[hybrid DFT (HSE06)] SrCdGe2O6 (R3): computed electronic band gap = 3.85 eV
[optB86b-vdW] GeTe (No. 107): computed electronic band gap = 0.42 eV; vs experimental value: GeTe (R3m): optical gap = 0.8 eV (crystalline, approximate absorption edge, probably Burstein-shifted above the true gap)
[HSE06 with spin-orbit coupling] SrZrN₂ (No. 166): computed electronic band gap = 1.14 eV
[r²SCAN+rVV10] La₇Lu (No. 194): computed electronic band gap = 0.00 eV
[G0W0 with spin-orbit coupling] ZrSe2Cl2 (C2/m): computed electronic band gap = 2.17 eV
[hybrid DFT (HSE06)] TlBaLaBr6 (P-6): computed electronic band gap = 4.61 eV
[DFT (PBE)] Li₄Pb₇ (No. 71): computed electronic band gap = 0.00 eV
[hybrid DFT (HSE06)] NiAsP (No. 9): computed electronic band gap = 1.24 eV